Computed values

We ran GGA-PBEsol on wurtzite GaN with La on 8.33% of the cation sites ((0001) film at +2% biaxial strain, one quasi-random Ga44La4N48 cell) (remark: not checked against measurements) and found that its a lattice parameter is 3.318 Å and its unit-cell dimension along the c axis is 5.189 Å. We ran rev-vdW-DF2//r2SCAN+rVV10 on the reaction (O)2AlCl* + H2O → (O)2Al(OH)* + HCl (co-reactant's ligand exchange; following O-H* + AlCl3 → O-AlCl2* + HCl and then O-H* + O-AlCl2* → (O)2AlCl* + HCl; the grafted Al is bonded to two O and one OH of the surface) on hydroxylated α-Al2O3(0001), with 15.3 bridging OH per nm² (1.37 nm² cell) (remark: r2SCAN+rVV10 missed its lab check on barriers; the saddle may be that of another motion) and found that its activation barrier relative to the adsorbed state is 0.53 eV, its energy of the transition state above the separated reactants is -0.10 eV, its reverse barrier from an intermediate is 0.28 eV and its overall reaction barrier, maximum energy rise from any state to a subsequent state, including product desorption is 1.13 eV. When the reaction O-H* + MoF6 → O-MoF5* + HF at a full inhibitor layer of bis(dimethylamino)dimethylsilane (bound by SiMe2(NMe2)2 + H* → SiC4H12N* + C2H7N; 2.1 per nm²), less one molecule per cell, on a-SiO₂ (4.1 OH/nm²) (1.45 nm² surface unit cell) is calculated with rev-vdW-DF2//r2SCAN+rVV10 (remark: not checked against measurements; its electronic state is in doubt; one patch of a glass that a learned potential made; the reference layer relaxed to a lower form; the slab has a lower form), the activation energy from the adsorbed state is 1.11 eV. When P on Mo's site in 2H-MoSe2 (P63/mmc) (with the pure elements as reservoirs) is calculated with HSE (remark: a hybrid suits this metal reservoir poorly; not checked against measurements), the formation energy with the Fermi level at midgap is 4.49 eV, the equilibrium charge state for a mid-gap Fermi level is -1 e, the formation energy E_f of the defect with charge +1 for a Fermi level at the top of the valence band is 4.73 eV, the formation energy E_f of the defect with charge 0 for a Fermi level at the top of the valence band is 4.73 eV and the formation energy E_f of the defect with charge -1 for a Fermi level at the top of the valence band is 5.19 eV. We ran CCSD(T)//ωB97X-D3(BJ) on gaseous PdH2 (name: palladium dihydride) (remark: not checked against measurements; a species has a lower, rearranged form; spin-contaminated) and found that its IP_vert is 8.97 eV. When the gas-phase abstraction Ni(tmeda)Cl2 + H → Ni(CH3N(CH3)CH2CHN(CH3)CH3)Cl2 + H2 (tmeda: tetramethylethylenediamine) is calculated with ωB97X-D3(BJ) (remark: spin-contaminated), the Hirshfeld charge of Ni in the first product is 0.19 e. We ran HSE06+rVV10 on r2SCAN+rVV10 geometries on single W atom on suspended pristine single-layer h-BN, 2% biaxial tension applied (remark: the same calculation in r2SCAN+rVV10 missed its lab check) and found that its E_sheet + E_free atom − E_sheet+atom at the most stable site is 0.36 eV. When polar orthorhombic (Pca21) HfO2 ((101) film at +3% biaxial strain, single domain, axis 1 the long one and 3 along the polarization as counted from fluorite) is calculated with r²SCAN (remark: not checked against measurements; functionals disagree widely), the clamped-film piezoelectric coefficient d33,f along the film normal is -3.30 pm/V. We ran r2SCAN+rVV10 on one He atom on free-standing graphene with a six-atom hole (one ring) whose 6 rim atoms each carry one H (permeation TS) and found that its guest harmonic frequency ω (highest mode, sheet held rigid) is 454 cm⁻¹, its 2nd highest harmonic vibrational frequency of the guest (sheet fixed) is 433 cm⁻¹ and its imaginary frequency along the path in the rigid-sheet approximation is 250 cm⁻¹. When single Zn atom on Se-deficient freestanding monolayer 1H-WSe₂, one Se atom removed from the top surface is calculated with HSE06+rVV10 on r2SCAN+rVV10 geometries (remark: the same calculation in r2SCAN+rVV10 missed its lab check), the E_sheet + E_free atom − E_sheet+atom at the most stable site is 1.06 eV, the energy at the top of the pass-through barrier, relative to the atom far from the sheet is 3.28 eV, the energy at the most stable site relative to an adatom on the pristine sheet is -0.84 eV and the energy of the penetration transition state referenced to the adatom on the pristine sheet is 3.49 eV. We ran r2SCAN+rVV10 on a single Ru adatom on Ru(0001) with 25% of the surface-layer atoms replaced by Zr (remark: the added element's arrangement is assumed) and found that its shortest distance to an Ru atom at the transition state of the lowest-barrier hop is 2.28 Å, its z_TS − z_top(clean) for the lowest-barrier hop is 1.55 Å, its Bader charge at the saddle point for the most favorable hop is -0.34 e and its Hirshfeld spin moment (absolute value) of the diffusing adatom at the top of the lowest hopping barrier is 1.44 μ_B. When cyclo-[CH₂CHCHCHCHCH] on Si-terminated Mo₅Si₃(110) is calculated with rev-vdW-DF2 (remark: this method missed its lab check), the reaction energy of formation from gaseous CH₄ and gaseous H₂ is 5.40 eV. We ran GGA-PBEsol on the band of the wag of BH2 bonded to two Ge (one mode per cell) at the reacting site after the step B2H6(g) → BH3* + BH3(g) (at the two atoms of one dimer (bare Ge and bare Ge)) on otherwise H-covered Si(001)-2×1, with its top layer of Ge (2.4 nm² supercell) (remark: the product may have lower forms) and found that its harmonic vibrational frequency is 712 cm⁻¹. When the transfer of one H atom from adsorbed Cp to the Mo(111) surface to leave adsorbed cyclo[CCHCHCHCH] is calculated with optB88-vdW//rev-vdW-DF2 (remark: not checked against measurements), the reaction energy relative to isolated adsorbed species, without coadsorbate interactions is 0.03 eV. When the reaction cyclo[C(CH2CH3)CH2CH2CHCH]* → EtCpH* + H* on Ru/Si-terminated CsCl-type RuSi(110) (EtCpH: 1-ethylcyclopentadiene) is calculated with r2SCAN+rVV10//rev-vdW-DF2 (remark: the same calculation in rev-vdW-DF2 missed its lab check), the forward barrier E_a,fwd, referenced to the adsorbed reactant is 0.77 eV. We ran r2SCAN-D4/SMD//B3LYP-D4 on the reaction of the F⁻ anion with Si(OSiH₃)F₂–OSiH₃ (model compound for SiO₂) that cleaves the Si–O linkage in water (3 additional explicit water molecules, 1 M etchant, associative mechanism) (remark: this method missed its lab check; in ωB97M-V/SMD it lies below a neighboring minimum, so is no barrier from that side) and found that its ΔG_TS1 relative to the sum of the isolated reactants (Si–F bond making, T = 25 °C) is 14.5 kJ mol⁻¹. We ran ωB97M-V//ωB97X-D3(BJ) on the gas-phase dissociative electron attachment e⁻ + Ni(dmap)2 → Ni(dmap) + dmap⁻ (dmap: 1-dimethylamino-2-propoxo) (remark: not checked against measurements) and found that its 0 K thermochemical limit for the reaction is 2.71 eV. When the gas-phase dissociative electron attachment e⁻ + SnMe2 → SnMe + CH3⁻ is calculated with B2GP-PLYP-D3(BJ)//ωB97X-D3(BJ) (remark: not checked against measurements), the 0 K thermochemical limit for the reaction is 2.36 eV. We ran r2SCAN+rVV10 on an antiparallel bilayer of SnSe2 on HfSe2 with its upper layer shifted 1/6 of the cell's long diagonal from AbC CbA stacking (sites lettered from the bottom, anions in capitals, strained to a common lattice, AbC AcB is at 1/3) (remark: not checked against measurements) and found that its total energy minus that of the AbC AcB-stacked structure is 47.75 meV per unit cell, its vdW gap d_vdW (atomic plane to atomic plane) is 3.517 Å and its electrostatic potential difference (vacuum above minus vacuum below) is 42.0 mV. We ran B3LYP-D4/C-PCM on the first transition state in the aqueous cleavage of the Si-C bond of Si(OH)3-CH2CH2SiH3 (a cluster model of SiC or SiCO) by OH⁻ (3 further explicit waters, etchant at 1 mol/L, associative path; at this point: Si-O forms) and found that its d(Si–C) for the bond to the leaving group is 1.880 Å, its absolute value of the imaginary frequency is 192 cm⁻¹, its forming Si–O bond distance is 2.323 Å and its angle between the forming bond and the leaving-group bond is 85 deg. When an In atom (bonded to 5 O; 3.84 Å from the defect) at an O vacancy (charge 0; the missing O was bonded to 1 In and 3 Ga; nearest metals In at 1.5 Å, Ga at 1.6 Å, Ga at 2.7 Å, Ga at 2.7 Å and Ga at 3.1 Å) in a-InGaO (In:Ga = 1:1) is calculated with r²SCAN (remark: such values missed their lab check, which had only other elements; a learned potential made the glass; includes a lasting rearrangement of the glass), the ¹¹⁵In C_Q is -124 MHz and the EFG asymmetry parameter η is 0.89. When Rh(CH2CHCHCH2)Cp adsorbed on Rh(111) is calculated with detailed balance with unit sticking on optB88-vdW//rev-vdW-DF2 (remark: the same calculation in rev-vdW-DF2 missed its lab check on binding energies; some starts fell apart, so it may be short-lived), the log10 of the thermal desorption rate constant k_des in s⁻¹ at 200 °C is -12.2, the log10 of the thermal desorption rate constant k_des in s⁻¹ at 300 °C is -7.0 and the log10 of the thermal desorption rate constant k_des in s⁻¹ at 400 °C is -3.4. We ran r²SCAN on copper (remark: not checked against measurements) and found that its open Fermi surface sheets as a percentage of total Fermi surface area is 100 %. When the etch step (*N)2ZrF2 + HCl(g) → (*N)ZrClF2 + *NH (HCl breaking the Zr-N back bond; once the site has reacted with 1 HF; Zr in place of the reacting Si atom; the site also has a dative bond to *NH; the site also has a dative bond to *NH2) on β-Si3N4(0001) with 6.0 NH2 and 6.0 NH per nm² (1.50 nm² cell) is calculated with HSE06-D3(BJ)//r2SCAN+rVV10, the calculated E_gap (thin slab, incl. surface states, before reaction) is 4.49 eV, the HOMO level of the slab before the etch step (E_vac = 0) is -5.35 eV and the slab conduction band minimum (CBM) including surface states, relative to vacuum, before reaction is -0.86 eV. When an isolated pair of neutral La atoms (lowest electronic state found) is calculated with scalar-relativistic r2SCAN, the energy of the HOMO with the atoms 1.4 Å apart is -3.46 eV, the energy of the HOMO with the atoms 1.5 Å apart is -3.72 eV, the energy of the HOMO with the atoms 1.6 Å apart is -3.56 eV, the energy of the HOMO with the atoms 1.8 Å apart is -2.78 eV, the energy of the HOMO with the atoms 2 Å apart is -2.39 eV and the energy of the HOMO with the atoms 2.2 Å apart is -2.47 eV. We ran PBEsol ΔSCF on r2SCAN geometries on an O atom (bonded to 3 Hf at 2.11 to 2.53 Å and 1 Ta at 2.23 Å; 2.2 Å into the monoclinic HfO2(001) from the electrode's outer plane) in a stack of TaN(001)/monoclinic HfO₂(001)/TaN(001) (remark: atoms' shifts narrowly missed their lab check; one small model of the interface; the stack has a lower, rebuilt form; the shift's zero is unsure by a few tenths of an eV) and found that its core-level shift (CLS) of O 1s from its mean binding energy in (001)-oriented monoclinic HfO₂ between 3 and 5.5 Å from the metal is 0.30 eV, its O 1s core-level shift in the initial-state approximation, relative to the average for atoms 3 to 5.5 Å from the metal in monoclinic HfO₂(001) is 0.59 eV and its O 1s final-state shift in BE vs. the average 3–5.5 Å from the metal in m-HfO₂(001) is -0.29 eV. We ran ωB97X-D3(BJ) on an intermediate of the gas-phase ligand exchange RhCl3 + AlI3 → RhCl2I + AlClI2 (singlet, with both the old and the new bonds) and found that its d(Rh–Cl) for the bond broken by the reaction is 2.48 Å, its bond order (Mayer) of the Rh–Cl bond broken on going from reactants to products is 0.48, its d(Al–I) for the bond broken by the reaction is 2.58 Å, its bond order (Mayer) of the Al–I bond broken on going from reactants to products is 0.65, its rhodium–iodine distance for the bond that the reaction forms is 2.51 Å and its bond order (Mayer) of the Rh–I bond formed on going from reactants to products is 1.00. We ran HSE06 on r2SCAN geometries on a Zn atom (bonded to 4 O; 3.27 Å from the defect) at interstitial H (charge -1; as H on metal; nearest metals Zn at 1.6 Å, Zn at 1.7 Å, Ga at 2.8 Å, Zn at 3.3 Å and Ga at 3.3 Å) in amorphous indium gallium zinc oxide with an atomic ratio of In:Ga:Zn = 2:1:2 (remark: such values missed their lab check; a learned potential made the glass; usually not the lowest form at this charge) and found that its C_Q (e²qQ/h) of ⁶⁷Zn is 26.0 MHz. When a two-atom system of uncharged Ne and Br in free space (bromine projectile, neon target at rest, energies in the laboratory system, classical scattering by the repulsive branch of the lowest state identified) is calculated with scalar-relativistic r2SCAN (remark: not checked against measurements), the −(1/N)(dE/dx)_n at E = 496 eV is 455 eV Å², the −(1/N)(dE/dx)_n at E = 1488 eV is 813 eV Å², the −(1/N)(dE/dx)_n at E = 4960 eV is 1320 eV Å² and the −(1/N)(dE/dx)_n at E = 14879 eV is 1790 eV Å². We ran HSE06 on r2SCAN geometries on an O atom (neighbours Zn at 1.93 Å (which has 4 O), Zn at 1.95 Å (3 O), In at 2.06 Å (4 O); 3.0 Å from the defect) at an O vacancy holding one H (charge -1; as H on metal; the missing O was bonded to 1 In, 1 Ga and 1 Zn; nearest metals Ga at 1.8 Å, Zn at 2.1 Å, In at 2.7 Å, In at 3.0 Å and Zn at 3.0 Å) in amorphous indium gallium zinc oxide with an atomic ratio of In:Ga:Zn = 5:1:6 (remark: such values missed their lab check; a learned potential made the glass; it may ionize in a larger cell; metals trap two of the electrons, and in HSE06 such forms are almost never as stable as charge +1; includes a lasting rearrangement of the glass) and found that its nuclear quadrupole coupling constant C_Q of ¹⁷O is 3.07 MHz and its EFG asymmetry parameter η is 0.86. We ran r²SCAN on an In atom (with a share of the trapped electrons; neighbours O at 2.16, 2.28, 2.31 and 2.38 Å; nearest metal In at 2.89 Å; 5.52 Å from the defect) at interstitial H (charge -1; as a hydroxyl; nearest metals Ga at 2.3 Å, Zn at 2.5 Å, Ga at 2.6 Å, In at 2.8 Å and In at 2.8 Å) in amorphous indium gallium zinc oxide with an atomic ratio of In:Ga:Zn = 3:2:1 (remark: such values missed their lab check, which had only other elements; a learned potential made the glass; metals trap two of the electrons, and in HSE06 such forms are almost never as stable as charge +1; includes a lasting rearrangement of the glass) and found that its ¹¹⁵In C_Q is -301 MHz and its EFG asymmetry parameter η is 0.60. We ran HISS on H at an interstitial site in zinc-blende SiGe (chemically ordered alloy, total spin moment of 0 μ_B in the +1 charge state and 1 μ_B in the 0 charge state, with the 0 state in a metastable geometry) (remark: one charge is never the lowest (negative U); such values missed their lab check) and found that its relaxation energy in charge state +1, from the equilibrium geometry of charge state 0 is 0.12 eV, its Huang–Rhys factor on the q = +1 potential energy surface, starting from the q = 0 structure is 5.1, its effective phonon energy ħΩ in charge state +1, along the +1/0 configuration coordinate is 24 meV, its relaxation energy in charge state 0, from the equilibrium geometry of charge state +1 is 0.08 eV, its Huang–Rhys factor on the q = 0 potential energy surface, starting from the q = +1 structure is 4.6 and its effective phonon energy ħΩ in charge state 0, along the +1/0 configuration coordinate is 17 meV.